Calculated properties

r2SCAN run on wurtzite ZnO (space group P63mc), N on O's site next to interstitial Li, charge 0 finished: Bader effective charge of an individual O atom at a distance of 3.5 Å from the defect center = -1.28 e, Bader effective charge of an individual Zn atom at a distance of 3.7 Å from the defect center = 1.28 e, Bader effective charge of an individual O atom at a distance of 4.1 Å from the defect center = -1.27 e, q_Bader(O) averaged over 2 atoms 4.9 Å from the defect center = -1.27 e
r2SCAN on r2SCAN+rVV10 geometries run on bare MgO (100) substrate, surface O atom (bonded to H and 5 Mg; donating 2 H bonds to O; 0.1 Å above the adsorbate-free surface's top heavy atom) beside reacted HCOOH (split into CHO2 (on Mg) and H (on O)), adsorbed at a surface density of 0.71 × 10¹⁴ per cm² (remark: other products may be lower) finished: Bader effective charge of oxygen in the ground state = -1.59 e, Bader charge on core-ionised O, counting the hole's positive charge = -0.97 e
r2SCAN on r2SCAN+rVV10 geometries run on OH-terminated α-cristobalite SiO2(101) bearing 4.9 single Si–OH groups per square nanometer, O atom (in C3H8ClOSi; bonded to H and Si; accepting an H bond from O, donating an H bond to O) of the adsorbed product of the step O-Si(nPr)Cl2* + H2O → O-Si(nPr)Cl(OH)* + HCl (earlier: Si(nPr)Cl3 binds at O-H and loses Cl as HCl), adsorbed at a surface density of 0.61 × 10¹⁴ per cm² (remark: the product may have lower forms) finished: Bader effective charge of oxygen in the ground state = -1.48 e, Bader charge on core-ionised O, counting the hole's positive charge = -0.89 e, number of electrons gained by the adsorbate on core-hole formation from Bader analysis, which overestimates the charge transfer = 0.13
r2SCAN run on Si2N2O (space group Cmc21), O on N's site next to a vacancy of N, charge -2 (remark: the vacancy's electrons may be shared out unevenly) finished: Bader effective charge of an individual O atom at a distance of 0.6 Å from the defect center = -1.61 e, Bader effective charge of an individual Si atom at a distance of 1.4 Å from the defect center = 2.80 e, Bader effective charge of an individual Si atom at a distance of 1.9 Å from the defect center = 2.65 e, Bader effective charge of an individual Si atom at a distance of 2.1 Å from the defect center = 1.99 e, Bader effective charge of an individual O atom at a distance of 2.6 Å from the defect center = -1.63 e, Bader effective charge of an individual N atom at a distance of 2.6 Å from the defect center = -2.28 e
r2SCAN run on cassiterite (SnO2), scandium at the tin position (Sc_Sn), net charge -1 e finished: q_Bader(O) averaged over 6 atoms 2.1 Å from the defect center = -1.30 e, q_Bader(Sn) averaged over 2 atoms 3.2 Å from the defect center = 2.57 e, q_Bader(O) averaged over 4 atoms 3.6 Å from the defect center = -1.29 e, q_Bader(Sn) averaged over 3 atoms 3.7 Å from the defect center = 2.57 e
r2SCAN run on Cu2O (space group Pn-3m, cubic), vacancy–hydrogen defect pair (V_Cu–H_i), charge 0, atom: O with 3 Cu at 1.85 Å, 1.3 Å from the defect finished: ground-state partial charge on oxygen from Bader analysis = -1.11 e, Δq_Bader(O) relative to the pristine bulk = -0.01 e
r2SCAN run on MIM capacitor with TiN(001) electrodes, amorphous HfO2 and amorphous SiO2 dielectrics and 1.7 added O per nm², O atom (bonded to 2 Hf at 1.95 to 1.96 Å with an angle of 156°; 2.7 Å from the defect's centre; 5.2 Å into the amorphous HfO2 from the electrode's outer plane) at an O vacancy (4.5 Å into the amorphous HfO2 from the electrode's outer plane) in a stack (remark: one small model of the interface; a lower structure may be missing) finished: Bader atomic charge QB(O) in the electronic ground state = -1.30 e
r2SCAN run on monoclinic HfO2 (space group P21/c), interstitial O, charge -2 finished: Bader effective charge of an individual O atom at a distance of 0.0 Å from the defect center = -1.28 e, q_Bader(Hf) averaged over 2 atoms 2.1 Å from the defect center = 2.62 e, Bader effective charge of an individual Hf atom at a distance of 2.2 Å from the defect center = 2.65 e, Bader effective charge of an individual O atom at a distance of 2.3 Å from the defect center = -1.28 e, Bader effective charge of an individual O atom at a distance of 2.4 Å from the defect center = -1.28 e, Bader effective charge of an individual O atom at a distance of 2.5 Å from the defect center = -1.28 e